Computed values

formula  system  functional  remark  preferred charge state with EF at the top of the valence band of monoclinic HfO2 [e]  stable q for EF = CBM of monoclinic HfO2 [e]
an O vacancy with added H near the interface of monoclinic HfO2(001) on amorphous SiO2  0.5 Å into the monoclinic HfO2 from interface 2  HSE  one site in one model; shallow levels aren't counted; the passivant doesn't stay bonded at the defect; includes a wider rearrangement of the stack; its depth differs with its charge  3  -1